DFT results

| crystal | space group | case | method | Pb-Si bond length (4 nearest Si atoms) [angstrom] | radial force constant kr between Pb and each of its 4 nearest Si neighbours [eV/Å²] |
|---|---|---|---|---|---|
| diamond cubic Si | Fd-3m, No. 227 | Pb_Si, uncharged | r²SCAN | 2.58 | 7.4 |